Compound & System & Method & Si-B bond distance (bond to the leaving group) [Å] \\
\hline
second intermediate in the aqueous cleavage of the Si-B bond of Si(OH)3-BH3⁻ (a cluster model of boron-doped silicon) by water & 3 further explicit waters, in pure water, direct path with no adduct; at this point: with the bond whole & B3LYP-D4/C-PCM & 2.548 \\